{"formula": "In3Al2GaSe4Te2", "case": "two-dimensional crystal, +0.75% uniaxial strain along a shortest lattice vector", "xc": "DFT-PBEsol", "m_e* [mₑ]": 0.21}
{"formula": "CSi5", "sg": "I-4m2", "case": "+1.5% shear strain between [100] and [001]", "xc": "PET-OMat-S (machine-learned potential)", "E(ε) − E(0) [meV per atom]": 1.027, "shear stress [GPa]": 1.271}
{"formula": "GeSi4C5", "sg": "R3m", "case": "on the lattice of SnSi4C5", "xc": "LAK", "calculated direct gap E_g,dir [eV]": 4.225}
{"formula": "TlMnF3 (thallium manganese fluoride)", "sg": "Pm-3m", "case": "+0.75% uniaxial strain along [001]", "xc": "DFT-r2SCAN", "largest atomic spin magnetic moment [μB]": 4.578, "E(ε) − E(0) [meV per atom]": 0.180, "axial stress under uniaxial loading (tensile positive) [GPa]": 0.678, "measured": "unstrained TlMnF3 (cubic perovskite, Pm-3m): ordered moment 4.9 μB (for Mn, 4.2 K, neutron diffraction)"}
{"formula": "AlB7N7P", "sg": "Imm2", "xc": "PBE+D3(BJ)", "average volume per atom [A^3/atom]": 10.2}
{"formula": "Pt10HgPbSi2", "sg": "Pmmm", "case": "-1.5% biaxial strain in the (100) plane, other dimensions held", "xc": "DFT-PBEsol", "mean distance to the closest neighbouring atom [Å]": 2.519, "shortest Pt nearest-neighbour distance [Å]": 2.404, "maximum distance from Pt to its first-shell neighbors [Å]": 2.896}
{"formula": "BiSbS3", "case": "sheet, +0.75% uniaxial strain in its plane, at right angles to a shortest lattice vector", "xc": "DFT-PBE", "E(ε) − E(0) [meV per atom]": 0.328, "uniaxial stress as force per unit width (positive for tension) [N/m]": 0.521}
{"formula": "1T-SnSe2", "sg": "P-3m1", "xc": "PBE+rVV10L", "lowest optical-branch frequency at the BZ center (negative for an imaginary mode) [cm^-1]": 115.6}
{"formula": "A15 V3Ga", "sg": "Pm-3n", "xc": "LDA (VWN)", "magnetic moment [μB per atom]": 0.00}
{"formula": "Zr2S3Se", "sg": "P3m1", "xc": "PBE+D3(BJ)", "average volume per atom [A^3/atom]": 22.3}
{"formula": "Zn5S4Se", "sg": "R3m", "xc": "DFT-PBEsol", "hole effective mass (harmonic mean over directions) [mₑ]": 0.389}
{"formula": "Al4P2AsSb", "sg": "Pmm2", "xc": "DFT-PBEsol", "remark": "doubtful", "relative permittivity ε_r (electronic contribution, averaged over directions)": 9.775, "mean long-wavelength refractive index": 3.127}
{"formula": "cubic GaP", "case": "-2% biaxial strain in the (110) plane", "xc": "PW91", "lowest optical-branch frequency at the BZ center (negative for an imaginary mode) [cm^-1]": 360.4}
{"formula": "Mg2ScGa3O8 (magnesium scandium gallium oxide)", "sg": "Cm", "case": "+1.5% biaxial strain in the (001) plane, other dimensions held", "xc": "DFT-PBE", "m_e* [mₑ]": 0.29}
{"formula": "Cd5BeSe6 (cadmium beryllium selenide)", "sg": "P-3m1", "xc": "PET-OMAD-S (machine-learned potential)", "average volume per atom [A^3/atom]": 21.0}
{"formula": "ZrMoN2 (zirconium molybdenum nitride)", "sg": "P-3m1", "case": "-4.5% biaxial strain in the (0001) plane, other dimensions held", "xc": "PET-OMAD-S (machine-learned potential)", "E(ε) − E(0) [meV per atom]": 90.79, "average in-plane stress (tensile positive) [GPa]": -33.86}